Crystal & System & Method & Remark & Result \\
\hline
gaseous Bi(vinyl) & name: vinylbismuth & ωB97M-V//ωB97X-D3(BJ) & the singlet is spin-contaminated, so the true gap is probably about twice this & singlet–triplet splitting ΔE$_{ST}$ (singlet minus triplet, no ZPE) 0.24 eV \\
W(110) (clean) vs. a-SiO$_{2}$ (4.1 OH nm⁻²) & initial uptake of tetrakis(ethylmethylamido)hafnium after the inhibitor butanal (100 Pa; a layer with a one-molecule gap in each cell wherever it stays), at 10 Pa precursor & transition-state theory on rev-vdW-DF2//r2SCAN+rVV10 (no better than guessing on published processes) & this method missed its lab check on sticking probabilities; first steps on ideal surfaces, not a film's selectivity; one patch of a glass that a learned potential made; the slab has a lower form; this approach missed its lab check on selectivity; uptake on SiO2 may be too high; uptake on W(110) may be too high & orders of magnitude by which uptake on W(110) is faster than on SiO$_{2}$ at 150 °C -8.7; orders of magnitude by which uptake on W(110) is faster than on SiO$_{2}$ at 250 °C -9.2; orders of magnitude by which uptake on W(110) is faster than on SiO$_{2}$ at 350 °C -9.5 \\
Si dangling bond bonded to two O atoms and one Si atom near the interface between SiO$_{2}$ and Si(110) & 1.4 Å into the amorphous SiO2 from interface 1, total charge 0, reaction: Si-H + HF → Si-F + H2 & HSE06 & one path at one site in one model; the products have a lower arrangement; not checked against measurements & back-reaction barrier, E$_{b}$,rev 2.06 eV; ΔE$_{rxn}$ -0.50 eV \\
a single Ru adatom on Co(0001) under 3% of biaxial compression & - & r2SCAN+rVV10 & not checked against measurements & adatom migration barrier for hopping in the most favourable direction 0.033 eV \\
gas-phase dissociation ZnEtI → ZnI + C2H5 & - & B2GP-PLYP-D3(BJ)//ωB97X-D3(BJ) & not checked against measurements & bond dissociation energy (BDE) at 0 K 2.75 eV \\
the reaction CH3N(CH2)CH3* → CH3N(CH)CH3* + H* on Ru(0001) & - & harmonic transition-state theory on rev-vdW-DF2 & this method missed its lab check on barriers & base-10 logarithm of the forward reaction rate constant in s⁻¹ at 200 °C 10.4; base-10 logarithm of the forward reaction rate constant in s⁻¹ at 300 °C 10.9; base-10 logarithm of the forward reaction rate constant in s⁻¹ at 400 °C 11.3; log10 of the reverse rate coefficient in s⁻¹ per surface site at 300 °C, for unit coverages of the reacting species 7.7 \\
gas-phase formation of Co(SiHCl$_{2}$)(CO)$_{3}$ and CH$_{3}$CHCH$_{2}$ from Co(CH$_{2}$CHCH$_{2}$)(CO)$_{3}$ and SiH$_{2}$Cl$_{2}$ by silylation & - & PBE0-D3(BJ)//ωB97X-D3(BJ) & not checked against measurements & enthalpy of reaction at 298 K 11.4 kJ mol⁻¹ \\
the gas-phase ion-pair formation e⁻ + TiCl3(OtBu) → TiCl2(OtBu)⁺ + Cl⁻ + e⁻ & - & B2GP-PLYP-D3(BJ)//ωB97X-D3(BJ) & not checked against measurements & 0 K thermochemical threshold energy 8.33 eV \\